First-principles data

Crystal, Space group, Functional, Result
boron carbide (B4C), "Cm, no. 8", "the study of doping limits (r2SCAN+rVV10, against HSE06's band edges)", "n-type doping limit below the conduction band minimum 2.28 eV; Fermi-level limit for hole doping, measured upward from the top of the valence band -0.56 eV; max(n-type doping limit below CBM, p-type doping limit above VBM) 2.28 eV"
Sb2SiSe4, "R3m, no. 160", "the study of doping limits (r2SCAN+rVV10, against HSE06's band edges)", "n-type doping limit below the conduction band minimum 1.87 eV; Fermi-level limit for hole doping, measured upward from the top of the valence band 1.03 eV"
ordered GeTe0.125Se0.875, "P-1, no. 2", "the study of doping limits (r2SCAN+rVV10, against HSE06's band edges)", "n-type doping limit below the conduction band minimum 0.45 eV; Fermi-level limit for hole doping, measured upward from the top of the valence band -0.28 eV"
AgSbTeO6, "Imma, no. 74", "the study of doping limits (r2SCAN, against HSE06's band edges)", n-type doping limit below the conduction band minimum -0.46 eV
LaAgCdAs2, P3m1, "the study of doping limits (r2SCAN, against HSE06's band edges)", "n-type doping limit below the conduction band minimum 0.407 eV; Fermi-level limit for hole doping, measured upward from the top of the valence band 0.12 eV"
ordered K0.5Na1.5Ga2Se3, "C2/m, no. 12", "the study of doping limits (r2SCAN+rVV10, against HSE06's band edges)", "n-type doping limit below the conduction band minimum 0.21 eV; Fermi-level limit for hole doping, measured upward from the top of the valence band -0.47 eV"
potassium phosphide (K3P), "P63/mmc, no. 194", "the study of doping limits (r2SCAN+rVV10, against HSE06's band edges)", n-type doping limit below the conduction band minimum -0.524 eV
In2AlAs3, I-4m2, "the study of doping limits (r2SCAN+rVV10, against HSE06's band edges)", "n-type doping limit below the conduction band minimum -0.67 eV; Fermi-level limit for hole doping, measured upward from the top of the valence band -0.44 eV"
Sn4SeBr6, "Cm, no. 8", "the study of doping limits (r2SCAN+rVV10, against HSE06's band edges)", n-type doping limit below the conduction band minimum 1.40 eV
chalcopyrite ZnSiP2, I-42d, "the study of doping limits (r2SCAN, against HSE06's band edges)", "n-type doping limit below the conduction band minimum -0.05 eV; Fermi-level limit for hole doping, measured upward from the top of the valence band -0.06 eV; max(n-type doping limit below CBM, p-type doping limit above VBM) -0.05 eV"
Tl2BaTe2, "R-3m, no. 166", "the study of doping limits (r2SCAN, against HSE06's band edges)", "n-type doping limit below the conduction band minimum 1.09 eV; Fermi-level limit for hole doping, measured upward from the top of the valence band -0.46 eV"
CuIn3P2Te2, P-4m2, "the study of doping limits (r2SCAN+rVV10, against HSE06's band edges)", "n-type doping limit below the conduction band minimum 0.10 eV; Fermi-level limit for hole doping, measured upward from the top of the valence band 0.06 eV"
SrIn2P2, P63/mmc, "the study of doping limits (r2SCAN+rVV10, against HSE06's band edges)", "n-type doping limit below the conduction band minimum -0.156 eV; Fermi-level limit for hole doping, measured upward from the top of the valence band -1.14 eV"
BaCu2GeS4, "P3121, no. 152", "the study of doping limits (r2SCAN, against HSE06's band edges)", "n-type doping limit below the conduction band minimum 1.04 eV; Fermi-level limit for hole doping, measured upward from the top of the valence band 0.17 eV; max(n-type doping limit below CBM, p-type doping limit above VBM) 1.04 eV"
KMgAs, P4/nmm, "the study of doping limits (r2SCAN, against HSE06's band edges)", "n-type doping limit below the conduction band minimum -0.42 eV; Fermi-level limit for hole doping, measured upward from the top of the valence band -0.49 eV; minimum of the electron and hole doping limits -0.49 eV"
scheelite-type silver perrhenate, -, "the study of doping limits (r2SCAN, against HSE06's band edges)", n-type doping limit below the conduction band minimum 0.88 eV
Zn5Te4S, Imm2, "the study of doping limits (r2SCAN+rVV10, against HSE06's band edges)", "n-type doping limit below the conduction band minimum 0.34 eV; Fermi-level limit for hole doping, measured upward from the top of the valence band -0.70 eV"
InGaO3 II, -, "the study of doping limits (r2SCAN, against HSE06's band edges)", "n-type doping limit below the conduction band minimum -1.60 eV; Fermi-level limit for hole doping, measured upward from the top of the valence band 1.22 eV"
zircon-type hafnium orthosilicate, -, "the study of doping limits (r2SCAN, against HSE06's band edges)", "n-type doping limit below the conduction band minimum 0.98 eV; Fermi-level limit for hole doping, measured upward from the top of the valence band 0.90 eV"
Cu2CdSnTe2Se2, "Fmm2, no. 42", "the study of doping limits (r2SCAN+rVV10, against HSE06's band edges)", "n-type doping limit below the conduction band minimum 0.125 eV; Fermi-level limit for hole doping, measured upward from the top of the valence band -0.10 eV"
Li2HgSiTe4, "I-42m, no. 121", "the study of doping limits (r2SCAN, against HSE06's band edges)", "n-type doping limit below the conduction band minimum 0.396 eV; Fermi-level limit for hole doping, measured upward from the top of the valence band 0.75 eV"
KBi2CuS4, "Cmc21, no. 36", "the study of doping limits (r2SCAN, against HSE06's band edges)", n-type doping limit below the conduction band minimum 0.399 eV
Sn2Sb2Se5, "P-3m1, no. 164", "the study of doping limits (r2SCAN+rVV10, against HSE06's band edges)", "n-type doping limit below the conduction band minimum 0.31 eV; Fermi-level limit for hole doping, measured upward from the top of the valence band -0.01 eV"
MoTe2O7, "P21/c, no. 14", "the study of doping limits (r2SCAN, against HSE06's band edges)", n-type doping limit below the conduction band minimum 0.51 eV